When a phosphorus interstitial defect (P_i) in cuprite (Cu2O) (in the lowest-energy configuration along its migration path) is calculated with GGA-PBEsol (remark: a rival form or path lies close; not checked against measurements), the minimum principal component of the elastic dipole tensor, charge state +1, Fermi level at the valence band maximum (positive for expansion) is 8.6 eV, the second-largest principal value of the elastic dipole tensor Pij at q = +1 with the Fermi level at the valence band edge (positive sign for expansion) is 9.0 eV and the largest eigenvalue of the defect force-dipole tensor at charge +1, with the Fermi level at the valence band edge (positive when the defect expands the lattice) is 9.3 eV.

When Sc on Al's site next to Ti on Al's site in wurtzite AlN (space group P63mc) (in its lowest form at each charge) is calculated with r²SCAN (remark: not checked against measurements), the minimum principal component of the elastic dipole tensor, charge state +1, Fermi level at the valence band maximum (positive for expansion) is 12.0 eV, the second-largest principal value of the elastic dipole tensor Pij at q = +1 with the Fermi level at the valence band edge (positive sign for expansion) is 12.7 eV and the largest eigenvalue of the defect force-dipole tensor at charge +1, with the Fermi level at the valence band edge (positive when the defect expands the lattice) is 14.0 eV.

We ran DD-r²SCAN on a selenium–tellurium defect pair (Se_Si–Te_Si) in Si (minimum-energy configuration at every charge state) and found that its minimum principal component of the elastic dipole tensor, charge state +2, Fermi level at the valence band maximum (positive for expansion) is 7.8 eV, its second-largest principal value of the elastic dipole tensor Pij at q = +2 with the Fermi level at the valence band edge (positive sign for expansion) is 7.8 eV and its largest eigenvalue of the defect force-dipole tensor at charge +2, with the Fermi level at the valence band edge (positive when the defect expands the lattice) is 18.9 eV.

When a beryllium–hydrogen defect pair (Be_B–H_i) in zinc-blende BN (minimum-energy configuration at every charge state) is calculated with HSE06 (remark: not checked against measurements), the algebraically smallest eigenvalue of Pij, the elastic dipole tensor, in the 0 charge state (positive if the crystal expands) is 7.7 eV, the intermediate eigenvalue of the elastic dipole tensor in charge state 0 (positive for lattice expansion) is 13.1 eV and the P1 in the 0 charge state (elastic dipole principal values ordered P1 ≥ P2 ≥ P3, positive for dilatation of the crystal) is 17.6 eV.

We ran DD-r²SCAN on C on O's site next to Ge on Al's site in α-Al2O3 (space group R-3c) (in its lowest form at each charge) (remark: the supercell may bias an open shell's anisotropy; not checked against measurements) and found that its algebraically smallest eigenvalue of Pij, the elastic dipole tensor, in the 0 charge state (positive if the crystal expands) is 7.3 eV, its intermediate eigenvalue of the elastic dipole tensor in charge state 0 (positive for lattice expansion) is 12.9 eV and its P1 in the 0 charge state (elastic dipole principal values ordered P1 ≥ P2 ≥ P3, positive for dilatation of the crystal) is 14.8 eV.

When Li on Ga's site next to Sn on Ga's site in wurtzite GaN (space group P63mc) (in its lowest form at each charge) is calculated with r²SCAN (remark: not checked against measurements), the minimum principal component of the elastic dipole tensor, charge state -1, Fermi level at the valence band maximum (positive for expansion) is 7.7 eV, the second-largest principal value of the elastic dipole tensor Pij at q = -1 with the Fermi level at the valence band edge (positive sign for expansion) is 8.3 eV and the largest eigenvalue of the defect force-dipole tensor at charge -1, with the Fermi level at the valence band edge (positive when the defect expands the lattice) is 9.0 eV.

We ran r²SCAN on an iron–hydrogen defect pair (Fe_Ga–H_i) in monoclinic Ga2O3 (minimum-energy configuration at every charge state) (remark: the supercell may bias an open shell's anisotropy; not checked against measurements) and found that its minimum principal component of the elastic dipole tensor, charge state +1, Fermi level at the valence band maximum (positive for expansion) is 4.3 eV, its second-largest principal value of the elastic dipole tensor Pij at q = +1 with the Fermi level at the valence band edge (positive sign for expansion) is 4.8 eV and its largest eigenvalue of the defect force-dipole tensor at charge +1, with the Fermi level at the valence band edge (positive when the defect expands the lattice) is 6.0 eV.

We ran r²SCAN on a titanium–vacancy defect pair (Ti_Si–v_C) in 4H-SiC (space group P63mc) (minimum-energy configuration at every charge state) (remark: not checked against measurements) and found that its minimum principal component of the elastic dipole tensor, charge state +2, Fermi level at the valence band maximum (positive for expansion) is -7.1 eV, its second-largest principal value of the elastic dipole tensor Pij at q = +2 with the Fermi level at the valence band edge (positive sign for expansion) is 4.6 eV and its largest eigenvalue of the defect force-dipole tensor at charge +2, with the Fermi level at the valence band edge (positive when the defect expands the lattice) is 10.4 eV.

We ran HSE06 on a silver dopant on an indium site (Ag_In) in bixbyite In2O3 (minimum-energy configuration at every charge state) (remark: the supercell may bias an open shell's anisotropy; not checked against measurements) and found that its minimum principal component of the elastic dipole tensor, charge state +1, Fermi level at the valence band maximum (positive for expansion) is -5.4 eV, its second-largest principal value of the elastic dipole tensor Pij at q = +1 with the Fermi level at the valence band edge (positive sign for expansion) is -1.6 eV and its largest eigenvalue of the defect force-dipole tensor at charge +1, with the Fermi level at the valence band edge (positive when the defect expands the lattice) is 0.0 eV.

When a gallium–tantalum defect pair (Ga_Zr–Ta_Zr) in monoclinic ZrO2 (minimum-energy configuration at every charge state) is calculated with DD-r²SCAN (remark: the supercell may bias an open shell's anisotropy; not checked against measurements), the minimum principal component of the elastic dipole tensor, charge state -1, Fermi level at the valence band maximum (positive for expansion) is -18.5 eV, the second-largest principal value of the elastic dipole tensor Pij at q = -1 with the Fermi level at the valence band edge (positive sign for expansion) is -2.6 eV and the largest eigenvalue of the defect force-dipole tensor at charge -1, with the Fermi level at the valence band edge (positive when the defect expands the lattice) is -1.3 eV.

We ran HSE06 on a missing silicon atom (v_Si) in Si2N2O (space group Cmc21) (minimum-energy configuration at every charge state) (remark: not checked against measurements) and found that its algebraically smallest eigenvalue of Pij, the elastic dipole tensor, in the 0 charge state (positive if the crystal expands) is -28.0 eV, its intermediate eigenvalue of the elastic dipole tensor in charge state 0 (positive for lattice expansion) is -4.8 eV and its P1 in the 0 charge state (elastic dipole principal values ordered P1 ≥ P2 ≥ P3, positive for dilatation of the crystal) is 9.8 eV.

When a hafnium–nitrogen defect pair (Hf_Ge–N_O) in quartz-type GeO2 (minimum-energy configuration at every charge state) is calculated with DD-r²SCAN (remark: the supercell may bias an open shell's anisotropy; not checked against measurements), the minimum principal component of the elastic dipole tensor, charge state +1, Fermi level at the valence band maximum (positive for expansion) is -4.4 eV, the second-largest principal value of the elastic dipole tensor Pij at q = +1 with the Fermi level at the valence band edge (positive sign for expansion) is 2.8 eV and the largest eigenvalue of the defect force-dipole tensor at charge +1, with the Fermi level at the valence band edge (positive when the defect expands the lattice) is 10.4 eV.

We ran DD-r²SCAN on Si on Ga's site next to Zn on Ga's site in CuAu-I ordered InGaAs2 (space group P-4m2) (an ordered alloy, in its lowest form at each charge) (remark: not checked against measurements) and found that its algebraically smallest eigenvalue of Pij, the elastic dipole tensor, in the 0 charge state (positive if the crystal expands) is -2.1 eV, its intermediate eigenvalue of the elastic dipole tensor in charge state 0 (positive for lattice expansion) is -1.9 eV and its P1 in the 0 charge state (elastic dipole principal values ordered P1 ≥ P2 ≥ P3, positive for dilatation of the crystal) is -1.7 eV.

We ran r²SCAN on a niobium–vacancy defect pair (Nb_Sn–v_Sn) in rutile SnO2 (in the lowest-energy configuration along its migration path) (remark: not checked against measurements) and found that its minimum principal component of the elastic dipole tensor, charge state -3, Fermi level at the valence band maximum (positive for expansion) is 4.4 eV, its second-largest principal value of the elastic dipole tensor Pij at q = -3 with the Fermi level at the valence band edge (positive sign for expansion) is 10.1 eV and its largest eigenvalue of the defect force-dipole tensor at charge -3, with the Fermi level at the valence band edge (positive when the defect expands the lattice) is 11.7 eV.

We ran DD-r²SCAN on a sulfur–hydrogen defect pair (S_P–H_i) in GaP (minimum-energy configuration at every charge state) (remark: not checked against measurements) and found that its algebraically smallest eigenvalue of Pij, the elastic dipole tensor, in the 0 charge state (positive if the crystal expands) is 2.7 eV, its intermediate eigenvalue of the elastic dipole tensor in charge state 0 (positive for lattice expansion) is 2.7 eV and its P1 in the 0 charge state (elastic dipole principal values ordered P1 ≥ P2 ≥ P3, positive for dilatation of the crystal) is 5.1 eV.

When an yttrium–yttrium defect pair (Y_Hf–Y_Hf) in ferroelectric orthorhombic HfO2 (minimum-energy configuration at every charge state) is calculated with r²SCAN (remark: the pair may not be bound; not checked against measurements), the minimum principal component of the elastic dipole tensor, charge state -2, Fermi level at the valence band maximum (positive for expansion) is 15.7 eV, the second-largest principal value of the elastic dipole tensor Pij at q = -2 with the Fermi level at the valence band edge (positive sign for expansion) is 21.1 eV and the largest eigenvalue of the defect force-dipole tensor at charge -2, with the Fermi level at the valence band edge (positive when the defect expands the lattice) is 28.4 eV.

When a beryllium–carbon defect pair (Be_C–C_i) in cubic diamond (C) (minimum-energy configuration at every charge state) is calculated with r²SCAN (remark: the spin is unsure), the minimum principal component of the elastic dipole tensor, charge state -2, Fermi level at the valence band maximum (positive for expansion) is 7.1 eV, the second-largest principal value of the elastic dipole tensor Pij at q = -2 with the Fermi level at the valence band edge (positive sign for expansion) is 42.8 eV and the largest eigenvalue of the defect force-dipole tensor at charge -2, with the Fermi level at the valence band edge (positive when the defect expands the lattice) is 68.1 eV.

When a copper–tin defect pair (Cu_Zn–Sn_Zn) in ZnO (minimum-energy configuration at every charge state) is calculated with r²SCAN (remark: not checked against measurements), the minimum principal component of the elastic dipole tensor, charge state +2, Fermi level at the valence band maximum (positive for expansion) is 9.9 eV, the second-largest principal value of the elastic dipole tensor Pij at q = +2 with the Fermi level at the valence band edge (positive sign for expansion) is 12.3 eV and the largest eigenvalue of the defect force-dipole tensor at charge +2, with the Fermi level at the valence band edge (positive when the defect expands the lattice) is 13.4 eV.

When a technetium dopant on a silicon site (Tc_Si) in zinc-blende Si0.5Ge0.5 (space group F-43m) (atomically ordered alloy, global-minimum geometry for each charge state q) is calculated with DD-r²SCAN (remark: not checked against measurements), the algebraically smallest eigenvalue of Pij, the elastic dipole tensor, in the 0 charge state (positive if the crystal expands) is 1.1 eV, the intermediate eigenvalue of the elastic dipole tensor in charge state 0 (positive for lattice expansion) is 1.1 eV and the P1 in the 0 charge state (elastic dipole principal values ordered P1 ≥ P2 ≥ P3, positive for dilatation of the crystal) is 2.3 eV.

When a silver dopant on a zinc site (Ag_Zn) in sphalerite (ZnS) (minimum-energy configuration at every charge state) is calculated with DD-r²SCAN (remark: not checked against measurements), the minimum principal component of the elastic dipole tensor, charge state +1, Fermi level at the valence band maximum (positive for expansion) is 1.9 eV, the second-largest principal value of the elastic dipole tensor Pij at q = +1 with the Fermi level at the valence band edge (positive sign for expansion) is 2.7 eV and the largest eigenvalue of the defect force-dipole tensor at charge +1, with the Fermi level at the valence band edge (positive when the defect expands the lattice) is 7.5 eV.

When a boron–titanium defect pair (B_Si–Ti_Si) in β-Si3N4 (minimum-energy configuration at every charge state) is calculated with HSE06 (remark: the pair may not be bound; the supercell may bias an open shell's anisotropy; not checked against measurements), the minimum principal component of the elastic dipole tensor, charge state -2, Fermi level at the valence band maximum (positive for expansion) is -2.5 eV, the second-largest principal value of the elastic dipole tensor Pij at q = -2 with the Fermi level at the valence band edge (positive sign for expansion) is 6.1 eV and the largest eigenvalue of the defect force-dipole tensor at charge -2, with the Fermi level at the valence band edge (positive when the defect expands the lattice) is 9.9 eV.

We ran HSE06 on a germanium–hydrogen defect pair (Ge_Y–H_i) in cubic Y2O3 (space group Ia-3) (minimum-energy configuration at every charge state) (remark: not checked against measurements) and found that its algebraically smallest eigenvalue of Pij, the elastic dipole tensor, in the 0 charge state (positive if the crystal expands) is 4.5 eV, its intermediate eigenvalue of the elastic dipole tensor in charge state 0 (positive for lattice expansion) is 7.2 eV and its P1 in the 0 charge state (elastic dipole principal values ordered P1 ≥ P2 ≥ P3, positive for dilatation of the crystal) is 9.7 eV.

When a strontium dopant on a lanthanum site (Sr_La) in rhombohedral LaAlO3 (space group R-3c) (minimum-energy configuration at every charge state) is calculated with HSEsol (remark: rough, as the host's stress is far from linear; the supercell may bias an open shell's anisotropy; not checked against measurements), the minimum principal component of the elastic dipole tensor, charge state +1, Fermi level at the valence band maximum (positive for expansion) is -2.3 eV, the second-largest principal value of the elastic dipole tensor Pij at q = +1 with the Fermi level at the valence band edge (positive sign for expansion) is 0.6 eV and the largest eigenvalue of the defect force-dipole tensor at charge +1, with the Fermi level at the valence band edge (positive when the defect expands the lattice) is 5.2 eV.

When As on Ga's site next to C on As's site in zinc-blende GaAs (space group F-43m) (in its lowest form at each charge) is calculated with HSE06, the minimum principal component of the elastic dipole tensor, charge state +1, Fermi level at the valence band maximum (positive for expansion) is -11.9 eV, the second-largest principal value of the elastic dipole tensor Pij at q = +1 with the Fermi level at the valence band edge (positive sign for expansion) is -11.0 eV and the largest eigenvalue of the defect force-dipole tensor at charge +1, with the Fermi level at the valence band edge (positive when the defect expands the lattice) is -11.0 eV.

We ran r²SCAN on a fluorine–yttrium defect pair (F_O–Y_Hf) in ordered Hf0.5Zr0.5O2 (space group Pc) (atomically ordered alloy, global-minimum geometry for each charge state q) (remark: not checked against measurements) and found that its minimum principal component of the elastic dipole tensor, charge state -2, Fermi level at the valence band maximum (positive for expansion) is 7.1 eV, its second-largest principal value of the elastic dipole tensor Pij at q = -2 with the Fermi level at the valence band edge (positive sign for expansion) is 15.8 eV and its largest eigenvalue of the defect force-dipole tensor at charge -2, with the Fermi level at the valence band edge (positive when the defect expands the lattice) is 24.7 eV.

When a gold dopant on a silicon site (Au_Si) in alpha-quartz SiO2 (minimum-energy configuration at every charge state) is calculated with DD-r²SCAN (remark: the supercell may bias an open shell's anisotropy; depends on the cell's size; not checked against measurements), the algebraically smallest eigenvalue of Pij, the elastic dipole tensor, in the 0 charge state (positive if the crystal expands) is -3.2 eV, the intermediate eigenvalue of the elastic dipole tensor in charge state 0 (positive for lattice expansion) is 8.4 eV and the P1 in the 0 charge state (elastic dipole principal values ordered P1 ≥ P2 ≥ P3, positive for dilatation of the crystal) is 16.7 eV.

We ran r²SCAN on a gallium–hydrogen defect pair (Ga_Sb–H_i) in GaSb (minimum-energy configuration at every charge state) (remark: not checked against measurements) and found that its minimum principal component of the elastic dipole tensor, charge state -1, Fermi level at the valence band maximum (positive for expansion) is -0.2 eV, its second-largest principal value of the elastic dipole tensor Pij at q = -1 with the Fermi level at the valence band edge (positive sign for expansion) is -0.2 eV and its largest eigenvalue of the defect force-dipole tensor at charge -1, with the Fermi level at the valence band edge (positive when the defect expands the lattice) is 1.6 eV.

When an aluminum–fluorine defect pair (Al_Si–F_O) in zircon (ZrSiO4) (minimum-energy configuration at every charge state) is calculated with DD-r²SCAN (remark: the supercell may bias an open shell's anisotropy; not checked against measurements), the minimum principal component of the elastic dipole tensor, charge state +1, Fermi level at the valence band maximum (positive for expansion) is 4.7 eV, the second-largest principal value of the elastic dipole tensor Pij at q = +1 with the Fermi level at the valence band edge (positive sign for expansion) is 7.2 eV and the largest eigenvalue of the defect force-dipole tensor at charge +1, with the Fermi level at the valence band edge (positive when the defect expands the lattice) is 13.0 eV.

We ran DD-r²SCAN on antisite indium on the phosphorus sublattice (In_P) in InP (minimum-energy configuration at every charge state) (remark: the spin is unsure) and found that its algebraically smallest eigenvalue of Pij, the elastic dipole tensor, in the 0 charge state (positive if the crystal expands) is 5.8 eV, its intermediate eigenvalue of the elastic dipole tensor in charge state 0 (positive for lattice expansion) is 7.1 eV and its P1 in the 0 charge state (elastic dipole principal values ordered P1 ≥ P2 ≥ P3, positive for dilatation of the crystal) is 11.8 eV.

We ran HSEsol on an aluminum–vacancy defect pair (Al_Mg–v_Mg) in MgO (minimum-energy configuration at every charge state) (remark: the supercell may bias an open shell's anisotropy; not checked against measurements) and found that its minimum principal component of the elastic dipole tensor, charge state +1, Fermi level at the valence band maximum (positive for expansion) is -4.1 eV, its second-largest principal value of the elastic dipole tensor Pij at q = +1 with the Fermi level at the valence band edge (positive sign for expansion) is -2.7 eV and its largest eigenvalue of the defect force-dipole tensor at charge +1, with the Fermi level at the valence band edge (positive when the defect expands the lattice) is -0.5 eV.

We ran r²SCAN on vanadium (V, which isn't a vacancy) on W's site next to a vacancy of W in W (space group Im-3m) (in the lowest form on its migration path) (remark: a rival form or path lies close; the same calculation in PBEsol missed its lab check) and found that its lowest principal value of the force dipole tensor (positive when it dilates the crystal) is -16.1 eV, its middle principal value of the elastic dipole tensor Pij (positive = expands the crystal) is -15.9 eV and its P1 (elastic dipole principal values ordered P1 ≥ P2 ≥ P3, positive for dilatation of the crystal) is -15.5 eV.

When an aluminum–nitrogen defect pair (Al_La–N_O) in hexagonal La2O3 (space group P-3m1) (minimum-energy configuration at every charge state) is calculated with HSE06 (remark: the supercell may bias an open shell's anisotropy; not checked against measurements), the minimum principal component of the elastic dipole tensor, charge state +2, Fermi level at the valence band maximum (positive for expansion) is -9.1 eV, the second-largest principal value of the elastic dipole tensor Pij at q = +2 with the Fermi level at the valence band edge (positive sign for expansion) is -0.2 eV and the largest eigenvalue of the defect force-dipole tensor at charge +2, with the Fermi level at the valence band edge (positive when the defect expands the lattice) is 4.1 eV.